Compound & Space group & Functional & Volume [Å³/atom] \\
\hline
BaCa4Si3 & P4/mmm & SevenNet-l3i5 (machine-learned potential) & 30.1 \\